At the AM05 level, a (11-20) thin film of potassium hexafluoroplatinate(V) (thickness ≈ 7 Å, H substituted for the outermost F) shows a WF of 6.97 eV.

According to GGA-PBEsol, the (11-20) facet of FeTaGe (No. 186) (8.1 Å thick film) (remark: doubtful) has a WF of 4.64 eV.